DD-PBE0 on HSE06 geometries gives the vacancy–Cl complex ($\mathrm{V_{Al}}$–$\mathrm{Cl_{O}}$) in alpha-Al$_{2}$O$_{3}$ (charge +1, spin 1/2, about C1 symmetry, nucleus: Al with 6 O at 1.82 to 2.01 Å, 1.88 Å from the atom with the most spin) (remark: the ground state is unsure; the isotropic part lacks core polarization) an isotropic ²⁷Al hyperfine coupling a of -16.0 MHz and an axial ²⁷Al hyperfine coupling b (A∥ = a + 2b) of 1.69 MHz.